amorphous indium-zinc oxide (2:1 In:Zn), O atom (bonded to 4 In; 3.65 Å from the defect) at an O vacancy holding one H (charge -1; as H on metal; the missing O was bonded to 3 In and 1 Zn; nearest metals In at 1.9 Å, In at 2.1 Å, In at 2.6 Å, Zn at 2.7 Å and In at 2.9 Å); DFT (r2SCAN) (remark: such values missed their lab check; a learned potential made the glass; it may ionize in a larger cell; metals trap two of the electrons, and in HSE06 such forms are almost never as stable as charge +1); ¹⁷O NMR quadrupolar coupling parameter C_Q: 1.73 MHz; asymmetry ηQ of the quadrupole coupling tensor: 0.37
amorphous In-Ga oxide (In:Ga = 1:1), O atom (bonded to 3 In and 1 Ga; 3.62 Å from the defect) at interstitial H (charge +1; as a hydroxyl; nearest metals In at 2.7 Å, In at 2.7 Å, In at 2.8 Å, Ga at 3.0 Å and Ga at 3.4 Å); HSE06 on r²SCAN geometries (remark: such values missed their lab check; a learned potential made the glass); ¹⁷O NMR quadrupolar coupling parameter C_Q: -2.68 MHz
a-In–Ga–Zn–O with cation ratio In:Ga:Zn = 2:1:3, O atom (bonded to 3 In and 1 Zn; 3.25 Å from the defect) at interstitial H (charge -1; as H on metal; nearest metals Ga at 1.6 Å, In at 2.1 Å, In at 2.9 Å, Zn at 3.4 Å and Ga at 3.7 Å); DFT (r2SCAN) (remark: such values missed their lab check; a learned potential made the glass; usually not the lowest form at this charge; includes a lasting rearrangement of the glass; the sign means little, as η is near 1); ¹⁷O NMR quadrupolar coupling parameter C_Q: 4.11 MHz; asymmetry ηQ of the quadrupole coupling tensor: 0.92
a-In–Ga–Zn–O with cation ratio In:Ga:Zn = 4:1:1, O atom (bonded to 4 In; 2.97 Å from the defect) at an O vacancy (charge +2; the missing O was bonded to 4 In; nearest metals In at 2.2 Å, In at 2.4 Å, In at 2.5 Å, In at 2.7 Å and In at 3.6 Å); DFT (r2SCAN) (remark: such values missed their lab check; a learned potential made the glass); ¹⁷O NMR quadrupolar coupling parameter C_Q: -3.96 MHz; asymmetry ηQ of the quadrupole coupling tensor: 0.51
amorphous In-Ga oxide (In:Ga = 1:2), O atom (bonded to 3 Ga; 3.38 Å from the defect) at interstitial H (charge -1; as H on metal; nearest metals Ga at 1.6 Å, Ga at 1.8 Å, Ga at 2.9 Å, Ga at 3.1 Å and In at 3.2 Å); DFT (r2SCAN) (remark: such values missed their lab check; a learned potential made the glass; usually not the lowest form at this charge; includes a lasting rearrangement of the glass); ¹⁷O NMR quadrupolar coupling parameter C_Q: 6.19 MHz; asymmetry ηQ of the quadrupole coupling tensor: 0.13
a-In–Ga–Zn–O with cation ratio In:Ga:Zn = 3:1:2, O atom (bonded to 1 In and 2 Ga; 3.21 Å from the defect) at an O vacancy (charge 0; the missing O was bonded to 1 In and 2 Zn; nearest metals Zn at 1.7 Å, Zn at 1.8 Å, In at 1.8 Å, In at 3.2 Å and Ga at 3.5 Å); HSE06 on r²SCAN geometries (remark: such values missed their lab check; a learned potential made the glass); ¹⁷O NMR quadrupolar coupling parameter C_Q: 5.45 MHz
a-In–Ga–Zn–O with cation ratio In:Ga:Zn = 3:2:1, O atom (bonded to 3 In and 1 Ga; 3.96 Å from the defect) at an O vacancy holding one H (charge -1; as H on metal; the missing O was bonded to 3 In; nearest metals In at 1.9 Å, In at 2.0 Å, In at 2.4 Å, In at 3.0 Å and Ga at 3.5 Å); HSE06 on r²SCAN geometries (remark: such values missed their lab check; a learned potential made the glass; metals trap two of the electrons, and in HSE06 such forms are almost never as stable as charge +1); ¹⁷O NMR quadrupolar coupling parameter C_Q: 2.87 MHz
a-In–Ga–Zn–O with cation ratio In:Ga:Zn = 5:1:6, O atom (bonded to 1 In, 1 Ga and 2 Zn; 3.38 Å from the defect) at an O vacancy (charge +2; the missing O was bonded to 4 Zn; nearest metals Zn at 2.0 Å, Zn at 2.1 Å, Zn at 2.1 Å, Zn at 2.3 Å and Ga at 3.3 Å); LAK on r²SCAN geometries (remark: such values missed their lab check; a learned potential made the glass; the sign means little, as η is near 1); ¹⁷O NMR quadrupolar coupling parameter C_Q: 1.36 MHz
a-In–Ga–Zn–O with cation ratio In:Ga:Zn = 3:1:1, O atom (neighbours Zn at 1.88 Å (which has 4 O), In at 2.10 Å (5 O), In at 2.14 Å (6 O); 2.38 Å from the defect) at an O vacancy with one H 3.4 Å away (charge -1; as H on metal; the missing O was bonded to 2 In, 1 Ga and 1 Zn; the metals nearest to the vacant site are In at 1.9 Å, In at 1.9 Å, In at 2.5 Å, Zn at 2.5 Å and Ga at 3.3 Å); DFT (r2SCAN) (remark: such values missed their lab check; a learned potential made the glass; metals trap two of the electrons, and in HSE06 such forms are almost never as stable as charge +1); ¹⁷O NMR quadrupolar coupling parameter C_Q: 5.54 MHz; asymmetry ηQ of the quadrupole coupling tensor: 0.39
amorphous In-Ga-Zn oxide (In:Ga:Zn = 1:4:1), O atom (bonded to 2 Ga and 1 Zn at 1.86 to 2.03 Å), defect-free, quenched sample 6; DFT (r2SCAN) (remark: such values missed their lab check; a learned potential made the glass; the sign means little, as η is near 1); ¹⁷O NMR quadrupolar coupling parameter C_Q: -5.34 MHz; asymmetry ηQ of the quadrupole coupling tensor: 0.93
a-In–Ga–Zn–O with cation ratio In:Ga:Zn = 2:3:1, O atom (bonded to 2 Ga and 1 Zn; 3.87 Å from the defect) at an O vacancy with one H 4.2 Å away (charge -1; as H on metal; the missing O was bonded to 2 In and 2 Ga; the metals nearest to the vacant site are In at 1.6 Å, Zn at 1.8 Å, Ga at 1.9 Å, Ga at 3.1 Å and Ga at 3.6 Å); DFT (r2SCAN) (remark: such values missed their lab check; a learned potential made the glass; it may ionize in a larger cell; metals trap two of the electrons, and in HSE06 such forms are almost never as stable as charge +1); ¹⁷O NMR quadrupolar coupling parameter C_Q: 6.24 MHz; asymmetry ηQ of the quadrupole coupling tensor: 0.23
amorphous gallium-zinc oxide (1:1 Ga:Zn), O atom (bonded to 2 Ga and 2 Zn; to 3 Ga and 1 Zn without the defect; 1.51 Å from the defect) at an O vacancy holding one H (charge +1; as H on metal; the missing O was bonded to 1 Ga and 3 Zn; nearest metals Zn at 2.0 Å, Zn at 2.0 Å, Ga at 2.1 Å, Zn at 2.1 Å and Ga at 3.2 Å); DFT (r2SCAN) (remark: such values missed their lab check; a learned potential made the glass); ¹⁷O NMR quadrupolar coupling parameter C_Q: -3.89 MHz; asymmetry ηQ of the quadrupole coupling tensor: 0.57